Simulation summary

| crystal | symmetry | system | theory | result |
|---|---|---|---|---|
| SrCaCd4Sb4 | P-3m1 | -0.5% biaxial strain in the (0001) plane | MACE-MPA-0 (machine-learned potential) | energy relative to the unstrained structure 0.377 meV/atom; mean in-plane stress σ_∥ (positive = tensile) -0.396 GPa |
| trigonal MoNbN2 | P-3m1, #164 | under biaxial strain of +3% in the (11-20) plane | PET-OMAD-S (machine-learned potential) | energy relative to the unstrained structure 37.99 meV/atom; mean in-plane stress σ_∥ (positive = tensile) 19.61 GPa |
| Ag5Cl3I2 | Immm | +3% biaxial strain in the (001) plane, other dimensions held | GFN1-xTB (tight binding) | energy relative to the unstrained structure 16.48 meV/atom; mean in-plane stress σ_∥ (positive = tensile) 3.309 GPa |
| VO2(R) | - | uniaxial strain ∥ [001]: -1.2% | SevenNet-0 (machine-learned potential) | energy relative to the unstrained structure 1.382 meV/atom; applied uniaxial stress (σ > 0 for tension) -0.694 GPa |
| Mo3WO12 | - | 2D form, in-plane uniaxial ε = +0.5%, ⊥ shortest lattice translation | PET-OMat-S (machine-learned potential) | energy relative to the unstrained structure 0.253 meV/atom; uniaxial stress (tension positive) 0.913 N/m |
| monoclinic AlGaO3 | Cm, #8 | uniaxial strain ∥ [001]: +0.8% | PET-OMat-S+D3(BJ) (machine-learned potential) | energy relative to the unstrained structure 0.574 meV/atom; applied uniaxial stress (σ > 0 for tension) 2.144 GPa |
| Hf2ZrNbO8 | Pmm2 | +1.2% biaxial strain in the (010) plane | LDA | energy relative to the unstrained structure 3.077 meV/atom; mean in-plane stress σ_∥ (positive = tensile) 4.072 GPa |
| Cu2AsBr | P3m1 | -1.5% uniaxial strain along [11-20] | SevenNet-0 (machine-learned potential) | energy relative to the unstrained structure 0.123 meV/atom; applied uniaxial stress (σ > 0 for tension) -0.119 GPa |
| orthorhombic Zn2Mg2S3Se | Amm2, #38 | ε_biax = +2% in the (100) plane, all other strains zero | PET-OMat-S+D3(BJ) (machine-learned potential) | energy relative to the unstrained structure 7.830 meV/atom; mean in-plane stress σ_∥ (positive = tensile) 2.769 GPa |
| cubic PbCsF3 | Pm-3m, #221 | uniaxial strain ∥ [001]: -1% | GGA-PBEsol | energy relative to the unstrained structure 0.139 meV/atom; applied uniaxial stress (σ > 0 for tension) -1.028 GPa |
| carobbiite (KF) | - | ε_biax = +2.4% in the (001) plane, all other strains zero | LDA | energy relative to the unstrained structure 5.015 meV/atom; mean in-plane stress σ_∥ (positive = tensile) 2.308 GPa |
| orthorhombic AlIn2AsSb2 | Imm2, #44 | ε_biax = -4.5% in the (001) plane, all other strains zero | LDA | energy relative to the unstrained structure 50.87 meV/atom; mean in-plane stress σ_∥ (positive = tensile) -6.759 GPa |